First-principles data

formula	method	d(Ta–N) in the adsorbate [Å]	d(N–H) in the adsorbate [Å]
Ta(HBr)(NH)Br<sub>3</sub> adsorbed on the N termination of epsilon-TaN(10-11)	rev-vdW-DF2	2.02	1.03